Simulation summary

Within r2SCAN+U, Ba11BiCu6O36W6 [P1] is found to have a formation energy of -2.41 eV per atom.